DFT results

YN (100)/ferroelectric orthorhombic ZrO2 (110) stack, lattice match 2 / r²SCAN+rVV10 / ideal work of separation 1.22 J m-2 / shortest nearest-neighbour distance across the interface 2.20 angstrom / interface dipole potential -0.432 eV
P42/mnm CrO2(101) on P63/mmc Ru(10-10) / r²SCAN+rVV10 / ideal work of separation 3.11 J m-2 / shortest nearest-neighbour distance across the interface 1.90 angstrom / contact potential difference (CPD) 1.20 eV
Fm-3m PbSe(100) on P213 FeSi(100) / r²SCAN+rVV10 / ideal work of separation 1.61 J m-2 / shortest nearest-neighbour distance across the interface 2.38 angstrom / interface dipole potential -0.296 eV
RhSi (111)/ZnO (0001)B stack, lattice match 2 / r²SCAN+rVV10 (remark: this method failed a lab check: work of separation) / ideal work of separation 2.39 J m-2
ScSe (100)/Na2O (111) stack / r²SCAN+rVV10 (remark: this method failed a lab check: work of separation) / ideal work of separation 0.588 J m-2
interface between Be (0001) and rock salt-structured MgO (110) / r²SCAN+rVV10 (remark: this method failed a lab check: a work of adhesion's change between two substrates) / ideal work of separation 1.89 J m-2 / work of adhesion (capped at twice the metal surface energy) 1.89 J m-2 / Young contact angle θY 93.1 deg
KH (100)/AlInN2 (100) [wurtzite (11-20)] stack / r²SCAN+rVV10 / ideal work of separation 1.33 J m-2 / shortest nearest-neighbour distance across the interface 2.08 angstrom / interface dipole potential -4.00 eV
SrO2 (001)/BaS (100) stack / r²SCAN+rVV10 / ideal work of separation 0.452 J m-2 / shortest nearest-neighbour distance across the interface 2.71 angstrom / interface dipole potential 0.0165 eV